First-principles data

| crystal | space group | case | method | remark | result |
|---|---|---|---|---|---|
| hydroxylated hexagonal La2O3(0001), with 10.0 OH per nm² | - | surface O atom (bonded to H and 3 La; 0.3 Å below the adsorbate-free surface's top heavy atom) beside the adsorbed product of the step O-H* + TaCl5 → O-TaCl4* + HCl, coverage 0.83 per nm² | r2SCAN on r2SCAN+rVV10 geometries | one of several forms of this termination; the surface is metastable, as it has a lower form; the product may have lower forms; a little less sure, as it converged slowly | net Bader charge of the core-ionized oxygen atom, core-hole charge included -0.84 e |
| ordered Hf₀.₅Zr₀.₅O₂ | Pc, #7 | Y–Ti complex (Y_Hf–Ti_Hf), polar orthorhombic phase, alternating Hf/Zr (001) layers, charge state -1 | DFT-r2SCAN | - | Q_O (Bader, single atom at r = 4.1 Å from the defect centre) -1.35 e; Q_O (Bader, single atom at r = 4.3 Å from the defect centre) -1.33 e |
| α-cristobalite SiO₂ (101) with silanol number αOH = 4.9 nm⁻² (single silanols) | - | O atom (in C9H17N2O3Zr; bonded to C and O; accepting an H bond from O; one of 2 alike) of the adsorbed product of the step O-Zr(C5H5)(NMe2)2* + O3 → O-Zr(NMe2)2(C5H5O3)* (earlier: ZrCp(NMe2)3 binds at O-H and loses NMe2 as HNMe2), surface coverage 0.61 nm⁻² | r2SCAN on r2SCAN+rVV10 geometries | the product may have lower forms | ground-state q_Bader(O) -0.55 e; max–min spread in initial-state O 1s chemical shifts among like atoms 0.13 eV |
| monoclinic HfO2 | P21/c | La on Hf's site next to S on O's site, charge +1, on the O site with 3 Hf at 2.04 to 2.14 Å | DFT-r2SCAN | - | Q_O (Bader, single atom at r = 4.1 Å from the defect centre) -1.28 e; Q_Hf (Bader, single atom at r = 4.3 Å from the defect centre) 2.64 e; Q_O (Bader, single atom at r = 4.3 Å from the defect centre) -1.34 e; Q_O (Bader, single atom at r = 4.5 Å from the defect centre) -1.33 e; Q_O (Bader, single atom at r = 5.1 Å from the defect centre) -1.34 e |
| OH-terminated β-Ga₂O₃(010) with 5.8 terminal and 5.8 bridging hydroxyls per nm² | - | O atom (in C2F3O2; bonded to C, and to Ga of the surface; one of 2 alike) of the adsorbed product of the step OH* + CF3COOH → O2CCF3* + H2O, surface coverage 0.73 nm⁻² | r2SCAN on r2SCAN+rVV10 geometries | the product may have lower forms | ground-state q_Bader(O) -1.18 e; net Bader charge of the core-ionized oxygen atom, core-hole charge included -0.69 e; change in adsorbate Bader electron population from the ground state to the core-hole state (overestimates electron transfer) 0.17; max–min spread in initial-state O 1s chemical shifts among like atoms 0.13 eV |
| (1̄11)-oriented monoclinic ZrO₂ after surface hydroxylation (4.5 × 10¹⁴ OH/cm² in bridging sites) | - | O atom (bonded to C and Al, and to Zr of the surface) of intact adsorbed AlMe2(OiPr), surface coverage 0.75 nm⁻² | r2SCAN on r2SCAN+rVV10 geometries | a bond of the surface opens | ground-state q_Bader(O) -1.35 e; net Bader charge of the core-ionized oxygen atom, core-hole charge included -0.80 e; change in adsorbate Bader electron population from the ground state to the core-hole state (overestimates electron transfer) 0.17 |
| In₂O₃(111) (bixbyite, clean surface) | - | O atom (bonded to H and C; donating an H bond to O) of intact adsorbed acetic acid, surface coverage 0.56 nm⁻² | r2SCAN on r2SCAN+rVV10 geometries | at best metastable, as a reacted form is lower | ground-state q_Bader(O) -1.20 e; net Bader charge of the core-ionized oxygen atom, core-hole charge included -0.75 e; change in adsorbate Bader electron population from the ground state to the core-hole state (overestimates electron transfer) 0.27 |